DFT results

At the TASK level, Mg2TaO3 (C2/m) (remark: doubtful: a missing or small moment may come from starting with too little spin, or none) shows an electronic DOS in a window of about ±0.4 eV centered on the Fermi energy of 0.271 states/eV per atom.

At the r2SCAN+D3(BJ) level, Nb2Ta2SSe7 (P3m1) shows an electronic DOS in a window of about ±0.4 eV centered on the Fermi energy of 0.499 states/eV per atom.

According to LDA, V8CrMo3 (C2/m) has an electronic DOS in a window of about ±0.4 eV centered on the Fermi energy of 1.146 states/eV per atom.

At the r2SCAN level, Sr2NiTaO6 (Fm-3m) (spins alternating (111) planes) shows an electronic DOS in a window of about ±0.4 eV centered on the Fermi energy of 0.278 states/eV per atom, a maximum atom-resolved spin moment of 0.905 μ_B and a total energy relative to the FM-initialised calculation of 233.9 meV per Ni atom.

According to r2SCAN, Hf4ZrTi3O4 (Cm) ((010) plane strained biaxially by -0.8%) has an electronic DOS in a window of about ±0.4 eV centered on the Fermi energy of 0.302 states/eV per atom, a strain-induced change in total energy of 2.406 meV/atom and a mean in-plane stress σ∥ (positive = tensile) of -3.228 GPa.

At the r2SCAN level, Mn3Pt12Cu (P4/mmm) shows an electronic DOS in a window of about ±0.4 eV centered on the Fermi energy of 0.730 states/eV per atom, a spin polarization near the Fermi level of 4.70 %, a VRH shear modulus G of 89.14 GPa, an E_VRH of 237.0 GPa, an elastic tensor component C11 of 315.9 GPa and an elastic tensor component C12 of 188.3 GPa.

At the rev-vdW-DF2 level, HfMoSn2Se8 (C2/m) (-2.25% equibiaxial strain in (010), other strain components zero) shows an electronic DOS in a window of about ±0.4 eV centered on the Fermi energy of 0.495 states/eV per atom, a maximum atom-resolved spin moment of 0.001 μ_B, a strain-induced change in total energy of 7.652 meV/atom and a mean in-plane stress σ∥ (positive = tensile) of -2.299 GPa.

At the MGGAC level, TaMnIr2 (Pmmm) (at 4 GPa) (remark: not the ground state) shows an electronic DOS in a window of about ±0.4 eV centered on the Fermi energy of 0.640 states/eV per atom and a maximum atom-resolved spin moment of 3.172 μ_B.